WAl5 (#182); HSE06 (remark: not checked against measurements); areal ballistic conductance for transport normal to the (0001) plane: 0.273 ×10¹⁵ S/m²; areal ballistic conductance for transport normal to the (10-10) plane: 0.311 ×10¹⁵ S/m²; areal ballistic conductance for transport normal to the (11-20) plane: 0.317 ×10¹⁵ S/m²; areal ballistic conductance for transport normal to the (10-11) plane: 0.298 ×10¹⁵ S/m²; average Sharvin conductance per unit area over all plane orientations: 0.296 ×10¹⁵ S/m²
Sc3As2 (Pnma), r2SCAN structure, axes b < a < c; r2SCAN; areal ballistic conductance for transport normal to the (001) plane: 0.155 ×10¹⁵ S/m²; areal ballistic conductance for transport normal to the (100) plane: 0.131 ×10¹⁵ S/m²; areal ballistic conductance for transport normal to the (010) plane: 0.345 ×10¹⁵ S/m²; areal ballistic conductance for transport normal to the (110) plane: 0.310 ×10¹⁵ S/m²; areal ballistic conductance for transport normal to the (101) plane: 0.143 ×10¹⁵ S/m²; areal ballistic conductance for transport normal to the (011) plane: 0.336 ×10¹⁵ S/m²